DFT results

Formula & Space group & System & Method & Remark & Result \\
\hline
SiH2Cl2 + HI → SiH2ClI + HCl (gas-phase protonolysis) & - & - & ωB97X-D3(BJ) & - & reaction entropy at 298 K and 1 bar 5.8 J/(mol K); zero-point contribution to the reaction enthalpy 1.5 kJ/mol \\
(11-20)-oriented α-AlF3 & - & reaction Al* + 3 F* + pyridine(g) → Al vacancy + AlF3(py)(g) (py = pyridine) at a top Al atom (originally bonded to 5 F), cell area 1.39 nm² & RPBE//r2SCAN+rVV10 & not checked against measurements & overall reaction energy per atom removed 0.70 eV \\
a-Ga2O3 & - & O atom (neighbours Ga at 1.82 Å (which has 4 O), Ga at 1.83 Å (4 O), Ga at 1.85 Å (4 O)), undefected host, quenched structure no. 3, broadening width 1 eV, energies corrected to reproduce the experimental peak in ZnO & r2SCAN with half a core hole & such values missed their lab check; a learned potential made the glass & onset of the O K-edge absorption (where the cross-section reaches 0.25 Mb) 533.96 eV; centroid of the O K-edge absorption (over 528 to 548 eV) 539.81 eV; peak energy of the O K-edge absorption (the only peak) 539.1 eV \\
SiO2 on Si0.75Ge0.25(110) strained to Si & - & Si atom (bonded to 4 Si at 2.35 Å; 8.5 Å into the Si0.75Ge0.25 from the interface) in a stack & HSE06 hybrid DFT & one small model of the interface & intrinsic-atomic-orbital (IAO) charge of Si (ground state) 0.00 e \\
Ni substituting for Si at the asymmetric 104° grain boundary (2 -3 5)/(-1 0 -1) in MnP-type NiSi & - & 1.58 antisites per square nanometer, most stable of the structures examined & r2SCAN meta-GGA & not checked against measurements; may depend on the cell's size & segregation energy from a substitutional site in bulk NiSi (negative if bound) (mean per antisite atom) -1.91 eV \\
neutral Zr atom interacting with a neutral Xe atom in vacuum & - & head-on approach along the lowest potential curve found, at the stated c.m. energy & scalar-relativistic r2SCAN & not checked against measurements & distance of closest approach (at 300 eV) 0.977 Å; distance of closest approach (at 1000 eV) 0.708 Å; distance of closest approach (at 3000 eV) 0.504 Å \\
gas-phase dissociation WCp → W + Cp & - & - & B2GP-PLYP-D3(BJ)//ωB97X-D3(BJ) & not checked against measurements; a ground state's spin is unsure; a structure keeps a stray imaginary mode & bond dissociation energy at 0 K 3.79 eV \\
otherwise clean Si0.5Ge0.5(001)-(2×1) strained to the Si lattice constant (−2.0%) & - & reaction Ge2H5* → GeH2* + GeH3* (decomposition of an adsorbed fragment; the group's GeH3 moves to a surface Si atom that is two bonds from its site, and its Ge atom bonds to a surface Si atom that is bonded to its site) at the two atoms of one dimer (Si-Ge2H5 and Si-H), surface supercell of 2.36 nm² & r2SCAN+rVV10 & this method missed its lab check on barriers; one random arrangement of the alloy; the saddle covers only part of the step & activation barrier 2.16 eV \\
one Ar atom on free-standing pristine monolayer InSe & - & - & RPBE-D3(0) on r2SCAN+rVV10 geometries & r2SCAN+rVV10 missed its lab check on the few such cases measured & adsorption energy (in its physisorption well, negative if bound) -0.079 eV; energy relative to the free gas (in its well within the opening) 2.58 eV \\
amorphous multicomponent oxide with In, Ga and Zn cations in a mole ratio of 3:1:2 & - & O atom (bonded to 1 In, 2 Ga and 1 Zn; 2.76 Å from the defect) at interstitial H (charge -1; as H on metal; nearest metals Zn at 1.8 Å, In at 1.9 Å, Zn at 2.5 Å, In at 2.7 Å and Ga at 3.3 Å) & r2SCAN meta-GGA & such values missed their lab check; a learned potential made the glass; usually not the lowest form at this charge; includes a lasting rearrangement of the glass & quadrupole coupling C_Q of ¹⁷O 3.21 MHz; field-gradient asymmetry η 0.73 \\
SiO2(101) (α-cristobalite, OSiMe3: 2.4 nm⁻², OH: 2.4 nm⁻²) & - & C atom (bonded to 3 H and Al; one of 2 alike) of intact adsorbed AlMe2(OiPr), 0.61 nm⁻² coverage & HSE06 ΔSCF on r2SCAN+rVV10 geometries & not checked against measurements; one of several forms of this termination & core-level C 1s binding-energy shift (relative to C bonded to 3 H and Al in gaseous AlMe2(OiPr)) -2.17 eV \\
loss of one Cl atom from adsorbed Al(CH3)2Cl to the Cu(111) surface, leaving Al(CH3)2* and Cl* & - & - & optB88-vdW//rev-vdW-DF2 & the same calculation in rev-vdW-DF2 missed its lab check & activation barrier from the adsorbed reactant 0.31 eV; energy of the transition state relative to the gas-phase reactant -0.77 eV \\
Cu atom occupying an Nb site in amorphous NbN & - & average over sites & r2SCAN meta-GGA & not checked against measurements; a learned potential made the glass; some hops end in hardly any well; only 2 sites gave a value; sites were chosen for an easy hop of the host's atom & barrier to hop into a neighbouring Nb vacancy 0.17 eV \\
gaseous CrO & - & name: chromium monoxide & PBE0-D3(BJ)//ωB97X-D3(BJ) & not checked against measurements & vertical ionization energy 8.24 eV; vertical electron affinity 0.93 eV \\
Cu single atom on divacancy-defective freestanding h-BN monolayer & - & adatom at its adsorption site, supercell with 70 sheet atoms & HSE06+rVV10 on r2SCAN+rVV10 geometries & - & highest filled level relative to the vacuum (on the atom's side) -6.44 eV; lowest empty level relative to the vacuum (on the atom's side) -4.58 eV \\
SiOC(CH3)(CHC(CH3)(O)) on the (10-15) surface of ruthenium & - & - & r2SCAN+rVV10//rev-vdW-DF2 & the same calculation in rev-vdW-DF2 missed its lab check & formation energy (against CH4(g), H2O(g), SiH4(g) and H2(g)) 1.06 eV \\
amorphous In-Ga-Zn oxide (In:Ga:Zn = 4:2:3) & - & O atom (bonded to 2 In and 1 Ga at 1.79 to 2.16 Å), defect-free, quenched sample 1 & HSE06 on r2SCAN geometries & such values missed their lab check; a learned potential made the glass; the sign means little, as η is near 1 & quadrupole coupling C_Q of ¹⁷O -3.41 MHz \\
W at the Σ9 (114)[1-10] symmetric tilt grain boundary in fcc Rh & - & one solute atom per 1.23 nm² & r2SCAN meta-GGA & this method missed its lab check & segregation energy from a substitutional site in bulk Rh (negative if bound) (most stable site) -0.18 eV \\
cubic BAs & F-43m & Y on B's site, neutral, Y relaxed off the site, like an interstitial beside a vacancy, 1e20 defects/cm³, 300 K, relaxation-time approximation & PBEsol (partly with r2SCAN force constants) + T-matrix and Boltzmann transport & the same calculation in r2SCAN missed its lab check; from a small supercell, whose images affect the defect strongly & phonon frequency (below which 50% of the heat is carried) 1.5 THz; phonon mean free path (below which 50% of the heat is carried) 1100 nm \\
a-In2O3 & - & O atom (bonded to 4 In at 2.16 to 2.30 Å), quenched structure 2, no defects & r2SCAN meta-GGA & such values missed their lab check; a learned potential made the glass & quadrupole coupling C_Q of ¹⁷O -2.16 MHz; field-gradient asymmetry η 0.54 \\
clean m-ZrO2(-111) & - & C atom (in C4F4; bonded to F and C, and to O of the surface) of reacted hexafluorobutadiene (split into C4F4 (on O and Zr) and 2 × F (on Zr)), 0.75 nm⁻² coverage & HSE06 ΔSCF on r2SCAN+rVV10 geometries & its lab check passed, but had no case like this; other products may be lower; less sure, as electrons probably drifted into a level that the hole pulls down & core-level C 1s binding energy (from the vacuum level of the adsorbate-free surface, calibrated to one measured line) 295.50 eV \\
polar orthorhombic HfO2 (space group 29) with cation-site Bi at 6.25% and compensating O vacancies on 1.56% of the O sublattice & - & zero stress, single Hf30Bi2O63 SQS cell, homogeneous polarization switching with polar and spacer layers interchanged & HSE06 on r2SCAN+rVV10 geometries & - & computed band gap (at the transition state) 4.0 eV \\
F adsorbed on clean InP(110), coverage 12.2 nm⁻² & - & cell area 1.47 nm² & HSE06//r2SCAN+rVV10 & a rebuilt layer, which a real surface needn't reach; r2SCAN+rVV10 missed its lab check on level shifts & shift of the vacuum level from the unmodified surface (against the potential deep in the slab) 0.87 eV \\
gas-phase dissociation Fe(OH)(Me-amd)⁺ → Fe(Me-amd) + OH⁺ & - & Me-amd: N,N'-dimethylacetamidinato & ωB97M-V//ωB97X-D3(BJ) & not checked against measurements; a ground state's spin is unsure & dissociation energy at 0 K 10.57 eV \\
HfZrO4 & Pc & defect pair of a vacancy on the hafnium sublattice and a vacancy on the oxygen sublattice, polar orthorhombic phase, Hf and Zr in alternate (001) planes, charge -1, spin 1/2, on the O site with 2 Hf and 1 Zr at a mean 2.11 Å, about C1 symmetry, nucleus: O with 1 Hf at 2.09 Å and 2 Zr at 2.10 to 2.12 Å, 2.72 Å from the atom with the most spin & r2SCAN on HSE06 geometries & this charge is never the stable one; in a test radical the isotropic part was over 25% off the all-electron value & isotropic ¹⁷O hyperfine coupling a -6.12 MHz; axial ¹⁷O hyperfine coupling b (A∥ = a + 2b) -4.08 MHz \\
gaseous NH2SiH2NHSiH2Cl & - & - & ωB97X-D3(BJ) & - & dipole moment 1.26 D \\
4H-SiC & P63mc & Ge on Si's site next to a vacancy of C, 4H polytype, charge +1, spin 1/2, on the hexagonal site of Si and the quasi-cubic site of C, about Cs symmetry, nucleus: C with 4 Si at 1.85 to 1.91 Å, 3.74 Å from the atom with the most spin, mean of 2 alike & HSE06 hybrid DFT & - & isotropic ¹³C hyperfine coupling a 17.4 MHz; axial ¹³C hyperfine coupling b (A∥ = a + 2b) 2.53 MHz; net spin on the atom (in its Voronoi cell) 0.027 electrons; net s spin on the atom (in its PAW sphere) 0.003 electrons; net p spin on the atom (in its PAW sphere) 0.012 electrons \\
hydroxylated (-111) face of monoclinic-phase HfO2 bearing 2.3 terminal and 2.3 bridging OH groups per square nanometer & - & C atom (in C12H30HfN3; bonded to 3 H and C; one of 6 alike) of the adsorbed product of the step O-H* + Hf(NEt2)4 → O-Hf(NEt2)3* + HNEt2, 0.76 nm⁻² coverage & HSE06 ΔSCF on r2SCAN+rVV10 geometries & not checked against measurements; the product may have lower forms & core-level C 1s binding-energy shift (relative to C bonded to 3 H and C in gaseous Hf(NEt2)4) -0.31 eV \\
CuAl & C2/m & Ru on Cu's site, the 4i Cu site whose nearest neighbor is Al at 2.38 Å, cell with β = 125° & LAK + defect scattering theory & not checked against measurements & residual resistivity in the dilute limit (averaged over directions) 13.2 μΩ cm per at.% \\
amorphous phase of InGaZnO4 (3 K/ps quench) & - & Zn atom (neighbours O at 1.95, 1.97 and 2.03 Å; H at 1.61 Å; nearest metal Zn at 2.80 Å; 1.61 Å from the defect) at interstitial H (charge -1; as H on metal; nearest metals Zn at 1.6 Å, Zn at 1.9 Å, In at 2.5 Å, Zn at 2.7 Å and In at 2.8 Å) & r2SCAN meta-GGA & not checked against measurements; a learned potential made the glass; usually not the lowest form at this charge; includes a lasting rearrangement of the glass; without the cell's charged background, about 0.2 eV higher per unit of positive charge; with the core hole its sign may differ & initial-state Zn 1s binding-energy shift (relative to its element's mean in the defect-free film) 0.35 eV; initial-state Zn 1s binding-energy shift (relative to the same atom without the defect) 0.04 eV \\
single Al atom on free-standing monolayer 1H-MoS2 with a V_MoS3 vacancy complex (one Mo and three neighbouring S, cut from the upper face) & - & - & r2SCAN+rVV10 & not checked against measurements; the top is a crossing of two electronic states; leaving the opening costs more & barrier to pass through the sheet from where it lands (from above) 0.47 eV; barrier to pass through the sheet from where it lands (from below) 0.00 eV \\
the gas-phase dissociation InH(NEt2) → InH + NEt2 & - & - & PBE0-D3(BJ)//ωB97X-D3(BJ) & not checked against measurements & bond dissociation energy at 0 K 1.03 eV \\